Simulation summary

compound	symmetry	functional	result
Sr3Mn2N4	Pnna	r²SCAN	effective mass of holes in the b direction 1.0 m0; c-axis hole effective mass 1.8 m0; a-axis hole effective mass 3.1 m0
Be2InO2(PO4)	#15	r²SCAN	c-axis hole effective mass 0.86 m0; effective mass of holes normal to the (100) plane 33 m0
Ca2Ag2Al3	C2/m	r²SCAN	Ag–Al nearest-neighbor distance 2.70 Å; smallest aluminum–aluminum separation d_min 2.73 Å; Ca–Ag nearest-neighbor distance 3.01 Å
TaAuZn2	#123	r²SCAN	optical reflectivity R at 450 nm 48 %; optical reflectivity R at 550 nm 52 %; optical reflectivity R at 633 nm 61 %; optical reflectivity R at 650 nm 62 %
Mg2Rh4Pt2B	#139	r²SCAN	plasma frequency 4.93 eV; rms Fermi velocity ⟨v_F²⟩^(1/2) 4.30 ×10⁵ m/s; bulk resistivity × electron mean free path 9.02 ×10⁻¹⁶ Ω m²; lowest free-carrier plasma energy 4.83 eV; ωp,max 5.12 eV; ρλ product along the best axis 8.32 ×10⁻¹⁶ Ω m²
Ba2Ti6O13	#12	r2SCAN+U shifted to the HSE06 gap	calculated E_onset − Eg 0.08 eV; absorption threshold for vertical transitions at α = 10 μm⁻¹ 1.51 eV
Ti3Mn	#123	r²SCAN	d ln μ/d ln V of the magnetic moment μ 3.04; hydrostatic bulk modulus 127 GPa
hexagonal Laves phase NbFe2	-	r²SCAN	bulk modulus B 174 GPa